La8Cu2Ag [C2/m] by GGA-PBEsol → average DOS within approximately ±0.4 eV of the Fermi level 1.107 states/eV per atom
Al4Co5Ti3 [Pmm2] by LDA → average DOS within approximately ±0.4 eV of the Fermi level 0.762 states/eV per atom, degree of spin polarisation around E_F -5.16 %, max. atomic spin moment m_s 0.332 Bohr magnetons
Cd2Hg3SnTe6 [Cm], at 6 GPa by GGA-PBEsol → average DOS within approximately ±0.4 eV of the Fermi level 0.331 states/eV per atom
CrN4TiW2 [P3m1], P3m1 ordered phase, 14% dissimilar pairs by GGA-PBEsol → average DOS within approximately ±0.4 eV of the Fermi level 0.509 states/eV per atom, relative energy taking the P3m1 atomic ordering with 9% unlike-species pairs as zero -39.81 meV/atom
TaHf7N4 [P3m1], +1.6% biaxial strain in the (0001) plane, other dimensions held by GGA-PBEsol → average DOS within approximately ±0.4 eV of the Fermi level 0.595 states/eV per atom, strain energy 10.72 meV/atom, ⟨σ_∥⟩ (tension positive) 7.014 GPa
CuMg4Pd3 [Cmcm] by GGA-PBEsol → average DOS within approximately ±0.4 eV of the Fermi level 0.354 states/eV per atom, energy per atom referenced to the I4/mmm atomic arrangement 0.175 meV/atom
Ag14CoRu [Cmmm] by HSE → average DOS within approximately ±0.4 eV of the Fermi level 0.250 states/eV per atom, degree of spin polarisation around E_F -1.85 %, max. atomic spin moment m_s 2.009 Bohr magnetons
Au2CaLa3Si2 [P1] by r²SCAN+rVV10 → average DOS within approximately ±0.4 eV of the Fermi level 0.688 states/eV per atom
FePt4Pd [P4/mmm], spins 120° spiral by GGA-PBEsol (remark: doubtful) → average DOS within approximately ±0.4 eV of the Fermi level 1.308 states/eV per atom, max. atomic spin moment m_s 2.844 Bohr magnetons, energy referenced to the calculation started from parallel spins 104.8 meV per Fe atom
Al3Cu3NbNi3Ti2 [Imm2] by HSE → average DOS within approximately ±0.4 eV of the Fermi level 0.225 states/eV per atom
Fe2NbP2Zr [Pmn2_1], [001], [010] shear strain component = +3% by mTASK (remark: doubtful: the average over energy may be far from the value at the Fermi level itself, and can even change the other way) → average DOS within approximately ±0.4 eV of the Fermi level 0.533 states/eV per atom
Fe2Se6Te [P4_2/mnm] by r²SCAN → average DOS within approximately ±0.4 eV of the Fermi level 0.641 states/eV per atom, degree of spin polarisation around E_F 6.54 %, max. atomic spin moment m_s 2.942 Bohr magnetons
Fe3AlSiGe [P4/nmm] by r²SCAN → average DOS within approximately ±0.4 eV of the Fermi level 0.592 states/eV per atom, energy per atom referenced to the P4/mmm atomic arrangement -1.220 meV/atom
Al5CoRh2W2 [P-1], P-1 ordering by r²SCAN → average DOS within approximately ±0.4 eV of the Fermi level 0.406 states/eV per atom, energy per atom referenced to the C2/m atomic arrangement 0.605 meV/atom
Al8IrNi2PtRh4 [Imm2] by SOGGA → average DOS within approximately ±0.4 eV of the Fermi level 0.453 states/eV per atom
TaMo2Si3C6 [P3m1] by N12-SX → average DOS within approximately ±0.4 eV of the Fermi level 0.267 states/eV per atom
NiTa5 [P6_3/mmc] by GGA-PBEsol → average DOS within approximately ±0.4 eV of the Fermi level 0.916 states/eV per atom
Al2CoCu2Nb [Pmma], cell parameters taken from NbRu2CoAl2 by GGA-PBEsol → average DOS within approximately ±0.4 eV of the Fermi level 0.621 states/eV per atom, degree of spin polarisation around E_F -2.11 %, max. atomic spin moment m_s 0.358 Bohr magnetons
Pt6Ga8Si [R-3] by LDA → average DOS within approximately ±0.4 eV of the Fermi level 0.217 states/eV per atom
HfMo2Si3C6 [P3m1] by r²SCAN (remark: doubtful: the average over energy may be far from the value at the Fermi level itself, and can even change the other way) → average DOS within approximately ±0.4 eV of the Fermi level 0.380 states/eV per atom
Cu4Sn2Sr [I4/mcm], +2.4% (001) biaxial strain by AM05 → average DOS within approximately ±0.4 eV of the Fermi level 0.310 states/eV per atom
CoIr3 [C2/m], spiral order, spins rotating in 120° steps by vdW-DF2 → average DOS within approximately ±0.4 eV of the Fermi level 1.407 states/eV per atom, max. atomic spin moment m_s 1.333 Bohr magnetons
ordered Sn0.5Ge0.5C5 [P3m1] by GFN1-xTB (tight binding) → average DOS within approximately ±0.4 eV of the Fermi level 0.202 states/eV per atom, elastic stiffness constant C11 666.2 GPa, elastic stiffness constant C12 227.5 GPa, elastic stiffness constant C13 2.04 GPa, elastic stiffness constant C33 111.3 GPa, elastic stiffness constant C44 -13.46 GPa
HfN2W [P-6], (10-10)-plane biaxial strain: +1.6%, cell clamped out of plane by r²SCAN → average DOS within approximately ±0.4 eV of the Fermi level 0.170 states/eV per atom, strain energy 12.73 meV/atom, ⟨σ_∥⟩ (tension positive) 10.96 GPa
CoFe2Ge8Ni [Immm] by LDA → average DOS within approximately ±0.4 eV of the Fermi level 0.438 states/eV per atom, degree of spin polarisation around E_F 12.35 %, max. atomic spin moment m_s 0.482 Bohr magnetons
Ge3Sc5 [P6_3/mcm], uniaxial [1-100] strain of +2.4%, laterally clamped by HSE → average DOS within approximately ±0.4 eV of the Fermi level 0.432 states/eV per atom, strain energy 7.458 meV/atom, uniaxial tensile stress (negative in compression) 4.804 GPa
Ag3S8Sc3V [R-3m], cell parameters taken from Sc3Ag3VSe8 by GGA-PBEsol → average DOS within approximately ±0.4 eV of the Fermi level 0.326 states/eV per atom, degree of spin polarisation around E_F 79.39 %, max. atomic spin moment m_s 1.108 Bohr magnetons
UTcC2 [Pnma], +1.5% shear strain between [001] and [100] by HSE12 → average DOS within approximately ±0.4 eV of the Fermi level 0.559 states/eV per atom
C4Cr5Nb3 [P4mm], ferromagnetic (110) planes stacked antiferromagnetically by r²SCAN → average DOS within approximately ±0.4 eV of the Fermi level 0.479 states/eV per atom, max. atomic spin moment m_s 2.225 Bohr magnetons
IrMo2NiSi2 [F-43m], at 8 GPa by AM05 → average DOS within approximately ±0.4 eV of the Fermi level 0.913 states/eV per atom
AlPt2 [Pmma], -1% (100) biaxial strain by r²SCAN → average DOS within approximately ±0.4 eV of the Fermi level 0.232 states/eV per atom, strain energy 3.644 meV/atom, ⟨σ_∥⟩ (tension positive) -4.019 GPa
CuRuZn2 [Pm-3m] by GGA-PBEsol → average DOS within approximately ±0.4 eV of the Fermi level 0.712 states/eV per atom, degree of spin polarisation around E_F -4.93 %, max. atomic spin moment m_s 0.420 Bohr magnetons, energy per atom referenced to the Fm-3m atomic arrangement 22.82 meV/atom